We ran DD-PBE0 on F on O's site in amorphous InGaZnO4 of low density (5.24 g/cm³) (at an O site originally bonded to Zn at 2.00 Å, In at 2.04 Å, In at 2.05 Å) (remark: a learned potential made the glass; not checked against measurements; one site in one model) and found that its energy of reaction of ½F₂ with the oxygen vacancy of charge 0 to give a filled site of charge +1 (Fermi level at the bottom of the conduction band, negative if energetically favourable) is -3.40 eV and its energy of reaction of ½F₂ with the oxygen vacancy of charge +2 to give a filled site of charge +1 (Fermi level at the bottom of the conduction band, negative if energetically favourable) is -4.66 eV.